Simulation summary

1. CaPS3, freestanding sheet: N12-SX ionisation energy 7.55 eV
2. CaSr2P4 [#43], (010) facet, 4.3 Å film: DFT (r2SCAN) ionisation energy 3.21 eV
3. SiC [#160], freestanding sheet, 2 layers: hybrid DFT (HSE06) (remark: doubtful) ionisation energy 5.28 eV; vs measured: SiC (cubic, F-43m): ionisation energy 7 eV (photoemission threshold)
4. ZnMg3O4 [#44], (100) facet, 7.0 Å film: HISS ionisation energy 6.59 eV
5. LuCa2SbO6 [#148], (11-20) facet, 5.7 Å film: hybrid DFT (HSE06) ionisation energy 6.31 eV
6. SiP [#166], freestanding sheet, 3 layers: mTASK ionisation energy 5.51 eV
7. SnPbMgSe3 [#156], (11-20) facet, 4.1 Å film: mTASK ionisation energy 5.19 eV
8. HfZnN2 [#166], (11-20) facet, 13.2 Å film: DFT (PBEsol) ionisation energy 4.32 eV
9. CaLiAs [#62], (001) facet, 3.9 Å film: MS0 ionisation energy 2.81 eV
10. perovskite ZnGeO3 [#62], (001) facet, 10.0 Å film: DFT (PBEsol) ionisation energy 7.09 eV
11. cubic GaV4Se8, (001) facet, 10.0 Å film: HISS (remark: doubtful: this k-mesh is coarse for a metal) ionisation energy 6.61 eV
12. Na3Ba3As2Bi, film, in (10-10) orientation,, about 7 Å thick (on the ordered crystal's own axes): DFT (PBEsol) ionisation energy 2.30 eV
13. BaZnP [C2/m], (100) surface, 11.4 Å film: BEEF-vdW ionisation energy 3.37 eV
14. Cs2K2OsO4 [C2/m], (010) surface, 6.4 Å film: HISS ionisation energy 2.75 eV
15. MgPb4S4Se [Imm2], (100) surface, 8.1 Å film: mBEEF ionisation energy 4.87 eV
16. chalcopyrite ZnSiSb2, (110) facet, 10.7 Å film: MS1 ionisation energy 4.80 eV
17. GaCdAsS [#160], (11-20) facet, 16.2 Å film: hybrid DFT (HSE06) ionisation energy 5.77 eV
18. K2MnCl4Br2 [I4/mmm], (101) surface, 17.0 Å film: hybrid DFT (HSE06) ionisation energy 7.27 eV
19. Na3Sr3Sb2Bi [#189], (10-10) facet, 7.1 Å film: HSEsol+SOC ionisation energy 3.10 eV
20. ScInSnF6 [P3], sheet, 2 layers: r²SCAN+rVV10 (remark: doubtful) ionisation energy 7.12 eV
21. AuCsSe3 [#15], (001) facet, 14.1 Å film: HISS+SOC ionisation energy 5.73 eV
22. Zn2MnN3 [#36], (100) facet, 9.4 Å film: DFT (r2SCAN) (remark: not the ground state) ionisation energy 4.58 eV
23. ZnCd2S2Te [#44], (100) facet, 6.2 Å film: DFT (r2SCAN) (remark: doubtful: the cells may differ in a second way, such as a distortion that only some of them made, so their differences needn't come from the stated change) ionisation energy 5.65 eV
24. Na3Ba3PBi2 [#189], (10-10) facet, 7.2 Å film: HISS ionisation energy 3.21 eV